Simulation summary

wurtzite GaN (P63mc, No. 186), As-on-N substitution adjacent to a Mn-on-Ga substitution, charge +1, spin 3/2, about Cs symmetry, nucleus: Ga with 4 N at 1.94 to 1.98 Å, 3.29 Å from the atom with the most spin, mean of 2 alike; DD-PBE0 on HSE06 geometries (remark: the isotropic part lacks core polarization); isotropic hyperfine parameter a(⁶⁹Ga): 29.7 MHz; Ga-69 dipolar hyperfine constant A_dip (A∥ = A_iso + 2A_dip): 1.73 MHz